compound & case & functional & remark & binding energy of the Ru 3d5/2 photoemission line (zero at the Fermi level, calibrated using one measured line) [eV] & XPS chemical shift of Ru 3d5/2 from the substrate component [eV] & initial-state part of BE(Ru 3d5/2) − BE(substrate Ru 3d5/2) [eV] & final-state contribution to the Ru 3d5/2 core-level shift relative to the substrate peak [eV] \\
\hline
uncovered (0001) face of ruthenium & Ru atom (bonded to H and 6 C, and to 3 Ru of the surface) of intact adsorbed RuCp2, at a coverage of 0.99/nm² & r2SCAN ΔSCF on r2SCAN+rVV10 geometries & its lab check passed, but had no case like this; partly dissociated, with a bond stretched by over 18%; less sure for a transition metal in a compound & 279.91 & -0.09 & -0.11 & 0.02 \\